Calculated properties

| formula | space group | case | theory | remark | formation energy [eV] |
|---|---|---|---|---|---|
| Al3In | I4/mmm | neutral Al vacancy (site 1 of 2), 36-atom cell, In-rich | SevenNet-0 (machine-learned potential) | - | -0.1 |
| Al₃As₂P | I4̄m2, tetragonal | V_As⁰, supercell size: 54 atoms, reference: pure elements | GGA-PBEsol | - | 3.8 |
| 2H-CSi | - | V_Si⁰, +1.5% biaxial (0001) strain, 36-atom supercell, C-rich conditions | PBE+D4 | doubtful: it includes the strain energy of another functional's geometry | 7.1 |
| willemite-II N₄Si₃ | - | V_Si⁰, 28-atom cell, N-rich growth conditions | GGA-PBE | doubtful: it includes the strain energy of another functional's geometry | 8.0 |
| Al3BN4 | Cmc21 | neutral B vacancy, 32-atom cell, from the pure elements | GGA-PBE | - | 7.3 |
| InGaP2 | P3m1 | neutral Ga-on-In antisite, 36-atom cell, from the pure elements | PET-OMat-S (machine-learned potential) | - | -0.5 |
| Ge₃Mo₈Si₃V₂ | C2, monoclinic | Vac_Mo⁰ (13-fold site), supercell size: 32 atoms, reference: pure elements | r²SCAN+rVV10 | doubtful: it includes the strain energy of another functional's geometry | 1.8 |
| NbSe₈W₃ | Pmm2, orthorhombic | Se_W⁰ (site 1 of 3), supercell size: 24 atoms, reference: pure elements | r²SCAN+rVV10 | doubtful: it includes the strain energy of another functional's geometry | 4.9 |
| 1T-PtTe₂ | - | Hᵢ⁰, 27-atom cell, Pt-rich growth conditions | GGA-PBE | - | 0.8 |
| Ga₂InO₆Sc | P3̄m1, trigonal | V_O⁰ (next to 1 Ga and 3 Sc), supercell size: 30 atoms, reference: pure elements | GGA-PBEsol | - | 5.4 |
| Hf₃S₄Se₂ | P3̄m1, trigonal | Cuᵢ⁰, supercell size: 36 atoms, reference: pure elements | PBE+D3(BJ) | - | 0.3 |
| BaFe2Al9 | P6/mmm | neutral Al vacancy (10-fold site), 24-atom cell, from the pure elements | MS2 | doubtful: it includes the strain energy of another functional's geometry | 2.2 |
| Ba₂CoH₆O₆ | P2₁/c, monoclinic | V_H⁰ (site 3 of 3), supercell size: 30 atoms, reference: pure elements | GGA-PBE | - | 0.8 |
| Ge₄Si₃Sn | Amm2, orthorhombic | Snᵢ⁰, supercell size: 32 atoms, reference: pure elements | GGA-PBEsol | doubtful | 2.8 |
| GeO₈SiSn₂ | C2, monoclinic | Geᵢ⁰, supercell size: 24 atoms, reference: pure elements | WC | doubtful: it includes the strain energy of another functional's geometry | 0.8 |
| GaInSSe | P3m1, trigonal | V_In⁰ (next to 1 In and 3 S), supercell size: 48 atoms, reference: pure elements | SevenNet-0+D3(BJ) (machine-learned potential) | - | 1.8 |
| CoNi₃Si₈ | Cmmm, orthorhombic | Siᵢ⁰, supercell size: 24 atoms, reference: pure elements | GGA-PBEsol | - | 4.3 |
| CGe₃Si₄ | Pm, monoclinic | V_C⁰ (site 2 of 2), supercell size: 32 atoms, reference: pure elements | PET-OMat-S (machine-learned potential) | - | 0.5 |
| WC-type NNb | P6̄m2, hexagonal | Oᵢ⁰, 36-atom cell, Nb-rich growth conditions | r2SCAN meta-GGA | doubtful: it includes the strain energy of another functional's geometry | 0.0 |
| CNTi₄ | Cmmm, orthorhombic | V_Ti⁰ (next to 1 C and 2 N), supercell size: 24 atoms, reference: pure elements | PET-OMAD-S (machine-learned potential) | - | 4.0 |
| 2H-CuInO2 | P63/mmc | neutral In interstitial, 32-atom cell, from the pure elements | GGA-PBEsol | - | 2.0 |
| Ge₂HfO₈Sn | C2, monoclinic | V_Ge⁰ (site 1 of 2), supercell size: 24 atoms, reference: pure elements | r2SCAN meta-GGA | - | 10.6 |
| MgN₄Si₂Zn | P2₁, monoclinic | V_N⁰ (site 4 of 4), supercell size: 32 atoms, reference: pure elements | MACE-MPA-0 (machine-learned potential) | - | 4.7 |
| In3GaAl2N6 | P3m1 | neutral N vacancy (next to 1 Al and 3 In), 36-atom cell, from the pure elements | PET-OMat-S (machine-learned potential) | - | 1.2 |